DFT-r2SCAN gives Ba6Tc2ON6 (R-3) a magnetisation of 0.071 T and a spin polarisation at Fermi level of 98 %.